DFT results

Q: What does r2SCAN+SOC give for a neutral antimony vacancy (V(Sb)) in trigonal RhZr6Sb2 in P31m (27-atom cell, from the pure elements) (remark: doubtful: it includes the strain energy of another functional's geometry)?
A: The formation energy E_f is 4.55 eV.

Task: estimate the hybrid DFT (HSE06) result for a neutral nickel vacancy (V(Ni)) in monoclinic Li3SbNi2O6 in C2/m (36-atom cell, from the pure elements) (remark: doubtful: it includes the strain energy of another functional's geometry).
Answer: formation energy E_f 5.17 eV

Q: What does hybrid DFT (HSE06) give for a neutral phosphorus-on-palladium antisite defect (P(Pd)) (site 2 of 2) in monoclinic Pd2CaP2 in P2/m (30-atom cell, from the pure elements) (remark: doubtful: it includes the strain energy of another functional's geometry)?
A: The formation energy E_f is 2.70 eV.

Q: What does DFT (r2SCAN) give for a neutral hafnium vacancy (Vac(Hf)) in monoclinic SnVHf2S8 in P2/m (36-atom cell, from the pure elements) (remark: doubtful: it includes the strain energy of another functional's geometry)?
A: The formation energy E_f is 8.19 eV.

Q: What does r2SCAN+D3(BJ) give for a neutral platinum vacancy (V(Pt)) (site 1 of 5) in trigonal ordered PtSe1.4Te0.6 in P3m1 (45-atom cell, from the pure elements) (remark: doubtful)?
A: The formation energy E_f is 2.11 eV.

Q: What does hybrid DFT (HSE06) give for a neutral cobalt-on-indium antisite defect (Co(In)) (8-fold site) in trigonal In3AuCo in P3m1 (30-atom cell, from the pure elements) (remark: doubtful: it includes the strain energy of another functional's geometry)?
A: The formation energy E_f is -1.69 eV.

Task: estimate the MACE-MPA-0 (machine-learned potential) result for the neutral scandium self-interstitial (Sc(i)) in trigonal IrScBaO6 in P312 (27-atom cell, from the pure elements).
Answer: formation energy E_f -7.53 eV

Q: What does r2SCAN+SOC give for a neutral S vacancy (3-fold site) in Ta4AlS8 in I-4m2 (26-atom cell, from the pure elements) (remark: doubtful: it includes the strain energy of another functional's geometry)?
A: The formation energy E_f is 3.77 eV.

Q: What does DFT (r2SCAN) give for a neutral Pd vacancy in V2Pd2C in R-3m (35-atom cell, from the pure elements)?
A: The formation energy E_f is 2.11 eV.

Task: estimate the DFT (r2SCAN) result for a neutral carbon-on-chlorine antisite defect (C(Cl)) (site 1 of 3) in tetragonal Sr6CSeCl6 in P4/mmm (28-atom cell, from the pure elements).
Answer: formation energy E_f 7.54 eV

Task: estimate the DFT (r2SCAN) result for a neutral Sr-on-Ca antisite (next to 2 Ba and 6 Sr) in Ba2Sr2Ca3 in R-3m (28-atom cell, from the pure elements).
Answer: formation energy E_f -0.05 eV

Q: What does vdW-DF3-opt2 give for a neutral C interstitial in SrZn in Pnma (32-atom cell, Sr-rich) (remark: doubtful: it includes the strain energy of another functional's geometry)?
A: The formation energy E_f is 1.55 eV.

Task: estimate the DFT (LDA) result for a neutral Pt vacancy (next to 4 Ag and 8 Pt) in Pt3Ag5 in P4/mmm (32-atom cell, Pt-rich) (remark: doubtful: it includes the strain energy of another functional's geometry).
Answer: formation energy E_f 1.52 eV

Task: estimate the r2SCAN-L result for a neutral Y-on-Au antisite (site 2 of 2) in YPtAu2 in I-4m2 (36-atom cell, from the pure elements) (remark: doubtful: it includes the strain energy of another functional's geometry).
Answer: formation energy E_f -0.03 eV

Task: estimate the r2SCAN+SOC result for a neutral gallium vacancy (V(Ga)) (next to 2 Ga, 6 Zn and 4 Zr) in orthorhombic Ga3Zn3Zr2 in Pmmm (32-atom cell, from the pure elements) (remark: doubtful: it includes the strain energy of another functional's geometry).
Answer: formation energy E_f 2.06 eV

Q: What does DFT (LDA) give for a neutral silver-on-zinc antisite defect (Ag(Zn)) (14-fold site) in tetragonal Zn3Cu2Ag in P4/mmm (24-atom cell, from the pure elements) (remark: doubtful: it includes the strain energy of another functional's geometry)?
A: The formation energy E_f is 0.31 eV.

Q: What does PET-MAD-S 1.6 (machine-learned potential) give for a neutral zinc vacancy (V(Zn)) (site 3 of 3) in monoclinic Zn3Pd in C2/m (32-atom cell, Pd-rich)?
A: The formation energy E_f is 0.25 eV.

Q: What does hybrid DFT (HSE06) give for a neutral indium-on-antimony antisite defect (In(Sb)) (site 2 of 2) in triclinic ordered InAs0.25Sb0.75 in P-1 (32-atom cell, from the pure elements) (remark: doubtful: it includes the strain energy of another functional's geometry)?
A: The formation energy E_f is -0.18 eV.

Q: What does r2SCAN+D3(BJ)-ATM give for a neutral vanadium vacancy (Vac(V)) in tetragonal AlRh9V2 in P4/mmm (48-atom cell, from the pure elements) (remark: doubtful)?
A: The formation energy E_f is 3.79 eV.

Task: estimate the rMS-RPBEl result for a neutral sulfur vacancy (V(S)) (site 1 of 3) in trigonal MoTaS3Se in P-3m1 (36-atom cell, from the pure elements) (remark: doubtful: it includes the strain energy of another functional's geometry).
Answer: formation energy E_f 2.91 eV

Q: What does r2SCAN+SOC give for a neutral Cu vacancy in Ti6MoCu in I4/mmm (32-atom cell, from the pure elements) (remark: doubtful: it includes the strain energy of another functional's geometry)?
A: The formation energy E_f is 1.78 eV.

Q: What does mBEEF give for a neutral cesium vacancy (V(Cs)) in tetragonal Cs2AsBr5 in I4mm (32-atom cell, from the pure elements) (remark: doubtful: it includes the strain energy of another functional's geometry)?
A: The formation energy E_f is 4.95 eV.

Task: estimate the DFT (r2SCAN) result for a neutral indium vacancy (V(In)) in orthorhombic CrInCuS4 in Imma (28-atom cell, from the pure elements).
Answer: formation energy E_f 4.02 eV

Q: What does PET-OMat-S+D3(BJ) (machine-learned potential) give for a neutral tellurium vacancy (V(Te)) (site 1 of 6) in trigonal Bi2Sb4Se3Te6 in P3m1 (45-atom cell, from the pure elements)?
A: The formation energy E_f is 1.45 eV.

Q: What does mBEEF give for a neutral indium vacancy (V(In)) (site 4 of 8) in trigonal ordered InTe0.375Se0.5S0.125 in P3m1 (48-atom cell, from the pure elements) (remark: doubtful: it includes the strain energy of another functional's geometry)?
A: The formation energy E_f is 2.81 eV.

Q: What does hybrid DFT (HSE06) give for a neutral xenon interstitial (Xe(i)) in tetragonal AuIr3Ca2Ge4 in P-4m2 (30-atom cell, from the pure elements) (remark: doubtful: it includes the strain energy of another functional's geometry)?
A: The formation energy E_f is 7.01 eV.

Task: estimate the BEEF-vdW result for a neutral titanium vacancy (V(Ti)) in cubic Ti2NaO4 in Fd-3m (28-atom cell, from the pure elements) (remark: doubtful: it includes the strain energy of another functional's geometry).
Answer: formation energy E_f 2.88 eV

Task: estimate the DFT-PBEsol result for a neutral Y interstitial in YCuIn5 in P4/mmm (28-atom cell, from the pure elements).
Answer: formation energy E_f -0.76 eV

Q: What does hybrid DFT (HSE06) give for a neutral Al interstitial in CaPd4Al6 in P-6m2 (33-atom cell, from the pure elements) (remark: doubtful: it includes the strain energy of another functional's geometry)?
A: The formation energy E_f is 1.18 eV.

Task: estimate the DFT-PBEsol result for a neutral silicon vacancy (V(Si)) (next to 2 Ge and 2 Si) in orthorhombic ordered Si0.5Ge0.375Sn0.125 in Cmm2 (32-atom cell, from the pure elements).
Answer: formation energy E_f 2.32 eV

Q: What does r2SCAN+rVV10 give for a neutral scandium vacancy (V(Sc)) (8-fold site) in orthorhombic Zn5Sc6Si in Cmmm (36-atom cell, from the pure elements)?
A: The formation energy E_f is 2.31 eV.

Q: What does DFT (r2SCAN) give for a neutral nickel vacancy (Vac(Ni)) in tetragonal NiFe2V in P4/mmm (32-atom cell, from the pure elements) (remark: doubtful)?
A: The formation energy E_f is 2.23 eV.